Calculated properties

DFT-r2SCAN run on CoPdZn10 (C2/m) finished: mass density = 8.441 g/cc, nearest-neighbor distance averaged over all atoms = 2.606 angstrom, lattice parameter along the a axis = 7.534 angstrom, b = 7.491 angstrom, c = 6.013 angstrom, lattice angle β of the conventional cell = 108.3 degrees
PET-OMat-S (machine-learned potential) run on platinum (Pt) (R-3m) (remark: without LO-TO splitting) finished: highest Γ-point phonon frequency = 160 cm⁻¹
rVV10 run on GeSb2Se4 (R-3m), -2.25% uniaxial strain along [0001] finished: volume per atom = 26.6 Å3/atom
DSH run on Sc2AsPO6 (R3m) finished: theoretical electronic band gap = 6.45 eV
N12 run on SrCaAuSb (F-43m) finished: K_0 = 43 GPa
DFT-HSE06 run on Pb2CdSe2Te (P3m1) (remark: without LO-TO splitting) finished: highest Γ-point phonon frequency = 149 cm⁻¹
OFR2 run on CV2 (P-3m1) finished: DOS within ~0.4 eV of E_F = 0.559 states/eV per atom
mBEEF run on WMn2Si (Fm-3m) finished: volume per atom = 11.6 Å3/atom
rVV10 run on Hg2AsI2 (P-1), at 8 GPa (remark: without LO-TO splitting) finished: highest Γ-point phonon frequency = 246 cm⁻¹
DFT (LDA) run on chalcopyrite magnesium germanium arsenide, at 4.5 GPa finished: theoretical electronic band gap = 0.93 eV
r2SCAN+D3(BJ) run on ZrSe2 (R-3m), on the lattice of ZrS2 finished: DOS within ~0.2 eV of E_F = 0.053 states/eV per atom
DFT (LDA) run on H4SnP2F2 (C2/m), -1% biaxial strain in the (001) plane finished: volume per atom = 13.2 Å3/atom